Simulation summary

| Compound | Symmetry | Functional | Estimated Ce³⁺ Stokes shift [eV] | Predicted full width at half maximum of each of the two Ce³⁺ emission sub-bands at 300 K [meV] |
|---|---|---|---|---|
| Ba5(PO4)3Cl | P63/m | an estimate of Ce³⁺'s light (r2SCAN+U ΔSCF and a learned potential's force constants) | 0.29 | 212 |
| Y3Si6N11 | P4bm | an estimate of Ce³⁺'s light (r2SCAN+U ΔSCF and a learned potential's force constants) | 0.34 | 263 |